Calculated properties

Ni on Y's site in cubic Y2O3 in Ia-3 (charge -1, spin 1, on the Y site with 6 O at a mean 2.28 Å, about S6 symmetry, nucleus: Ni with 6 O at 2.24 Å, part of the defect and with the most spin) was studied in HSE06 hybrid DFT (remark: transition-metal guests' couplings missed their lab check; much of the isotropic part may be the PAW potential's error; the orbital term is left out, and may be large), where its smallest-magnitude principal value of the ⁶¹Ni hyperfine tensor equals 65.8 MHz, its nickel-61 hyperfine interaction tensor eigenvalue of second-largest magnitude equals 65.8 MHz, its largest-magnitude principal value of the ⁶¹Ni hyperfine tensor equals 91.3 MHz and its core-polarization contribution to the ⁶¹Ni isotropic hyperfine coupling constant equals 89.7 MHz.

The Zn_Si–Ni_i center in diamond cubic Si in Fd-3m (charge -1, spin 1/2, about Cs symmetry, nucleus: Ni with 5 Si at 2.30 to 2.34 Å and 1 Zn at 2.38 Å, part of the defect and with the most spin) was studied in HSE06 hybrid DFT (remark: transition-metal guests' couplings missed their lab check; much of the isotropic part may be the PAW potential's error; the orbital term is left out, and may be large), where its smallest-magnitude principal value of the ⁶¹Ni hyperfine tensor equals 12.3 MHz, its nickel-61 hyperfine interaction tensor eigenvalue of second-largest magnitude equals 16.6 MHz, its largest-magnitude principal value of the ⁶¹Ni hyperfine tensor equals 133 MHz and its core-polarization contribution to the ⁶¹Ni isotropic hyperfine coupling constant equals 39.5 MHz.